DFT results

[harmonic transition-state theory on optB88-vdW//rev-vdW-DF2] reaction RuO(cymene)* → Ru(cymene)* + O* on Ru(10-15) precovered with 8.9 O per nm², 1.69 nm² cell, cymene: p-cymene (remark: the same calculation in rev-vdW-DF2 missed its lab check on clean surfaces' barriers; the layer rearranges into a lower form than its reference; the layer has a lower arrangement that the search missed; the search may have missed a lower arrangement of the layer): log10 of the backward rate constant in s⁻¹ (300 °C, per site at unit coverages) = 4.0